When a (100) slab of Ag5Al3 (thickness ≈ 9 Å, indexed as {103} in the underlying tetragonal cell, Au substituted for the outermost Ag) is calculated with r²SCAN, the work function Φ is 4.53 eV.